Simulation summary

1. added Ru atom in a-SnO₂, q = +4, mean over supercells: r2SCAN meta-GGA (remark: a learned potential made the glass; charge or spin leaves the guest in some cells; an electronic state is unsure; a saddle is unconfirmed) QTAIM charge of Ru at the transition state of migration 1.87 e, saddle-point net spin moment for migration 3 μB, Ru nearest-neighbor distance at the top of the migration barrier 1.73 angstrom, strain energy of the amorphous host at the migration saddle point 12.76 eV